Simulation summary

At the MS0 level, the Ni2PtSi3(11-20) surface in R3m (3.7 Å film) (remark: doubtful: the cells may differ in a second way, such as a distortion that only some of them made, so their differences needn't come from the stated change) shows a work function of 4.82 eV.
At the DFT-r2SCAN level, the (110) surface of CaRhBi in Pnma (7.9 Å film) shows a work function of 3.50 eV.